1. Y4PtZn in F-43m: r²SCAN ħω_p (intraband, unscreened) 1.54 eV, first (lowest) plasmon energy 12.57 eV, solar-weighted absorptance of an optically thick sample 43 %, luminous transmittance of a 10 nm thick film 21 %, average interband dielectric loss factor ε″ over the 800–2500 nm band 33
2. BiSnPd₂La in P4/nmm, no. 129: r²SCAN ħω_p (intraband, unscreened) 4.64 eV, minimum unscreened plasma energy over polarizations 3.99 eV, first (lowest) plasmon energy 11.52 eV, negative of the ratio of the real to the imaginary part of the permittivity at 633 nm 0.04, solar-weighted absorptance of an optically thick sample 45 %, luminous transmittance of a 10 nm thick film 34 %